{"compound": "isolated Mo adatom on Cu(111) whose top layer contains In at a fraction of 1/4", "method": "r2SCAN+rVV10", "remark": "functionals disagree on its spin; the added element's arrangement is assumed", "energy change on exchange with a surface atom [eV]": -0.405}
{"compound": "a single Ru adatom on Co(0001) with Ti in a quarter of its top layer", "method": "RPBE", "remark": "the added element's arrangement is assumed", "energy change on exchange with a surface atom [eV]": -0.160}